DFT results

r2SCAN+rVV10 run on Zr2NiAs2 (P63/mmc) finished: energy of formation = -1.16 eV/atom
r2SCAN+U run on cubic GdNi₂O₄ (Fd3̄m) finished: energy of formation = -1.91 eV/atom